Simulation summary

We ran r2SCAN meta-GGA on an O atom (bonded to 1 In and 2 Ga; 3.64 Å from the defect) at an O vacancy (charge +2; the missing O was bonded to 1 In, 2 Ga and 1 Zn; nearest metals Ga at 2.3 Å, In at 2.4 Å, Ga at 2.5 Å, Ga at 2.8 Å and Zn at 2.9 Å) in amorphous InGaZnO4 (remark: such values missed their lab check; a learned potential made the glass) and found that its C_Q (e²qQ/h) of ¹⁷O is 5.08 MHz and its quadrupole asymmetry parameter η is 0.50.
We ran HSE06 on r2SCAN geometries on an O atom (bonded to 4 Zn; 2.86 Å from the defect) at an O vacancy holding one H (charge +1; as H on metal; the missing O was bonded to 2 Ga and 2 Zn; nearest metals Ga at 1.8 Å, Ga at 2.3 Å, Zn at 2.3 Å, Zn at 2.5 Å and Zn at 3.2 Å) in amorphous In-Ga-Zn oxide (In:Ga:Zn = 1:3:6) (remark: such values missed their lab check; a learned potential made the glass) and found that its C_Q (e²qQ/h) of ¹⁷O is 2.85 MHz.
We ran r2SCAN meta-GGA on an O atom (bonded to 1 Ga and 3 Zn; 3.68 Å from the defect) at an O vacancy holding two H (charge 0; as two H on metals; the missing O was bonded to 1 In, 1 Ga and 2 Zn; nearest metals In at 1.9 Å, Zn at 2.4 Å, Zn at 2.4 Å, Ga at 2.7 Å and Zn at 3.4 Å) in amorphous In-Ga-Zn oxide (In:Ga:Zn = 1:1:2) (remark: such values missed their lab check; a learned potential made the glass; includes a lasting rearrangement of the glass) and found that its C_Q (e²qQ/h) of ¹⁷O is -2.24 MHz and its quadrupole asymmetry parameter η is 0.59.
We ran HSE06 on r2SCAN geometries on an O atom (bonded to 2 In and 2 Zn; 2.88 Å from the defect) at an O vacancy (charge 0; the missing O was bonded to 3 In and 1 Zn; nearest metals In at 1.9 Å, In at 2.2 Å, Zn at 2.3 Å, In at 2.3 Å and Zn at 3.2 Å) in a-InGaZnO (In:Ga:Zn = 4:2:3) (remark: such values missed their lab check; a learned potential made the glass; it may ionize in a larger cell) and found that its C_Q (e²qQ/h) of ¹⁷O is 2.45 MHz.
When an O atom (bonded to 3 In and 1 Zn; 3.48 Å from the defect) at an O vacancy holding one H (charge +1; as H on metal; the missing O was bonded to 3 In; nearest metals In at 2.1 Å, In at 2.1 Å, In at 2.6 Å, In at 3.3 Å and Zn at 3.5 Å) in a-InGaZnO (In:Ga:Zn = 2:1:2) is calculated with LAK on r2SCAN geometries (remark: such values missed their lab check; a learned potential made the glass), the C_Q (e²qQ/h) of ¹⁷O is -2.71 MHz.
We ran LAK on r2SCAN geometries on an O atom (bonded to 1 Ga and 3 Zn; 3.53 Å from the defect) at an O vacancy (charge +2; the missing O was bonded to 1 In, 2 Ga and 1 Zn; nearest metals Ga at 2.4 Å, Zn at 2.5 Å, In at 2.5 Å, Ga at 2.8 Å and Ga at 3.6 Å) in amorphous In-Ga-Zn oxide (In:Ga:Zn = 1:2:1) (remark: such values missed their lab check; a learned potential made the glass) and found that its C_Q (e²qQ/h) of ¹⁷O is -3.02 MHz.
When an O atom (bonded to 2 In and 2 Zn at 1.98 to 2.21 Å) (the higher in coupling of 2 such) in amorphous In-Ga-Zn oxide (In:Ga:Zn = 3:1:2) (defect-free, quenched sample 2) is calculated with r2SCAN with semicore states (remark: such values missed their lab check; a learned potential made the glass; the sign means little, as η is near 1), the C_Q (e²qQ/h) of ¹⁷O is 1.98 MHz.
When an O atom (bonded to 3 In and 1 Zn; 2.50 Å from the defect) at an O vacancy holding two H (charge 0; as two H on metals; the missing O was bonded to 1 In and 3 Zn; nearest metals Zn at 1.9 Å, Zn at 1.9 Å, In at 2.1 Å, Zn at 2.2 Å and In at 3.6 Å) in a-InGaZnO (In:Ga:Zn = 5:1:6) is calculated with HSE06 on r2SCAN geometries (remark: such values missed their lab check; a learned potential made the glass), the C_Q (e²qQ/h) of ¹⁷O is -2.62 MHz.
When an O atom (bonded to 3 Ga; 2.85 Å from the defect) at an O vacancy (charge 0; the missing O was bonded to 3 Ga; nearest metals Ga at 1.5 Å, Ga at 1.7 Å, Ga at 2.2 Å, Ga at 3.3 Å and Ga at 3.5 Å) in a-Ga2O3 is calculated with HSE06 on r2SCAN geometries (remark: such values missed their lab check; a learned potential made the glass), the C_Q (e²qQ/h) of ¹⁷O is 4.43 MHz.
When an O atom (bonded to 2 In and 2 Zn at 2.01 to 2.49 Å) in amorphous In-Ga-Zn oxide (In:Ga:Zn = 2:1:3) (defect-free, quenched sample 1) is calculated with r2SCAN meta-GGA (remark: such values missed their lab check; a learned potential made the glass), the C_Q (e²qQ/h) of ¹⁷O is -2.81 MHz and the quadrupole asymmetry parameter η is 0.76.
We ran r2SCAN meta-GGA on an O atom (bonded to 1 Ga and 3 Zn; 2.92 Å from the defect) at an O vacancy holding one H (charge +1; as H on metal; the missing O was bonded to 4 Zn; nearest metals Zn at 1.9 Å, Zn at 2.1 Å, Zn at 2.4 Å, Zn at 2.8 Å and Zn at 2.9 Å) in a-InGaZnO (In:Ga:Zn = 1:1:4) (remark: such values missed their lab check; a learned potential made the glass) and found that its C_Q (e²qQ/h) of ¹⁷O is 2.26 MHz and its quadrupole asymmetry parameter η is 0.44.
We ran r2SCAN meta-GGA on an O atom (bonded to 2 Ga and 1 Zn; 3.46 Å from the defect) at interstitial H (charge -1; as a hydroxyl; nearest metals Ga at 2.4 Å, Ga at 2.4 Å, Zn at 2.9 Å, Ga at 2.9 Å and Ga at 3.3 Å) in amorphous oxide of Ga and Zn in the atomic ratio 5:1 (remark: such values missed their lab check; a learned potential made the glass; metals trap two of the electrons, and in HSE06 such forms are almost never as stable as charge +1) and found that its C_Q (e²qQ/h) of ¹⁷O is 5.89 MHz and its quadrupole asymmetry parameter η is 0.35.